DFT results

formula, space group, theory, result
monoclinic C7H11Cl4N2Sb, "C2/c, no. 15", r2SCAN+rVV10, average Bader volume per N atom 12.2 Å3; average Bader volume per H atom 5.7 Å3; average Bader volume per Sb atom 19.6 Å3; average Bader volume per C atom 9.6 Å3; average Bader volume per Cl atom 32.9 Å3
Sc2AlB6, P6/mmm, DFT-r2SCAN, reflectivity at 450 nm 37 %; reflectivity at 550 nm 34 %; reflectivity at 633 nm 29 %; reflectivity at 650 nm 31 %
monoclinic CH5S, "Cc, no. 9", r2SCAN+rVV10, ΔH_f -0.17 eV atom⁻¹
monoclinic Ba4Au2AsP, "P2/m, no. 10", r2SCAN+rVV10, electron effective mass at 4° from the normal to the bc plane 0.29 m0; b-axis electron effective mass 0.39 m0; effective mass of electrons at an angle of 4° to the crystallographic c axis 0.41 m0
tetragonal NbWNi14, "P4/mmm, no. 123", DFT-r2SCAN, number of electrons in occupied 4d states per Nb atom 4.4; E_F-referenced center of mass of the occupied Nb 4d partial DOS -3.67 eV; number of electrons in occupied 5d states per W atom 5.0; E_F-referenced center of mass of the occupied W 5d partial DOS -3.85 eV; number of electrons in occupied 3d states per Ni atom 8.8; E_F-referenced center of mass of the occupied Ni 3d partial DOS -2.18 eV
tetragonal La2Ni4GeAs3, "P-4m2, no. 115", DFT-r2SCAN, nearest-neighbour Ni–As distance 2.40 Å; nearest-neighbour Ni–Ge distance 2.40 Å; nearest-neighbour La–Ni distance 3.17 Å
orthorhombic SrIr2Ga3, "Cmcm, no. 63", DFT-r2SCAN, N(E_F) with SOC 0.37 per eV per atom
trigonal SrAu2Ga2Sn, "P-3m1, no. 164", DFT-r2SCAN, D(E_F) 0.37 per eV per atom
LaRhPdSbAs, P4/nmm, DFT-r2SCAN, unscreened free-carrier plasma energy ħω_p 4.27 eV; minimum unscreened plasma energy over polarizations 3.62 eV; first (lowest) plasmon energy 14.36 eV; total solar absorptance of an opaque surface 48 %; luminous transmittance of a 10 nm thick film 37 %; width of the energy range where the principal components of Re ε differ in sign 0.00 eV
monoclinic CdNpVO6, "C2/c, no. 15", DFT-r2SCAN, nearest-neighbour V–O distance 1.71 Å; nearest-neighbour Np–O distance 1.85 Å; nearest-neighbour Cd–O distance 2.20 Å
Ga3Sn(BO3)4, R32, DFT-r2SCAN, net spin moment 0.00 μB/atom
tetragonal Sc2MgIr4Ga, "P4/mmm, no. 123", DFT-r2SCAN, unscreened free-carrier plasma energy ħω_p 5.35 eV; first (lowest) plasmon energy 13.60 eV; LSPR quality factor −ε′/ε″ (λ = 633 nm) 0.21; total solar absorptance of an opaque surface 43 %; luminous transmittance of a 10 nm thick film 27 %; width of the energy range where the principal components of Re ε differ in sign 0.00 eV
monoclinic AcBiO4, "P21/c, no. 14", DFT-r2SCAN, Bi-site V_zz 14.6 ×10²¹ V/m²; EFG asymmetry parameter η at the Bi site 0.53; modulus of the bismuth nuclear quadrupole coupling e²Qq/h 149 MHz; highest-frequency Bi NQR line 24.2 MHz; Ac-site V_zz 32.5 ×10²¹ V/m²; EFG asymmetry parameter η at the Ac site 0.23
monoclinic CdIrCl6, "C2, no. 5", r2SCAN+rVV10, number of electrons in occupied 4d states per Cd atom 10; E_F-referenced center of mass of the occupied Cd 4d partial DOS -7.40 eV; number of electrons in occupied 5d states per Ir atom 7.1; E_F-referenced center of mass of the occupied Ir 5d partial DOS -3.01 eV; number of electrons in occupied 3p states per Cl atom 5.4; E_F-referenced center of mass of the occupied Cl 3p partial DOS -2.70 eV
tetragonal Y2IrPt3Al4, "P-4m2, no. 115", DFT-r2SCAN, average Bader volume per Y atom 15.3 Å3; average Bader volume per Ir atom 27.0 Å3; average Bader volume per Pt atom 32.3 Å3; average Bader volume per Al atom 6.6 Å3
orthorhombic La2NiCu5, "Cmcm, no. 63", DFT-r2SCAN, average Bader volume per La atom 21.6 Å3; average Bader volume per Ni atom 20.1 Å3; average Bader volume per Cu atom 15.9 Å3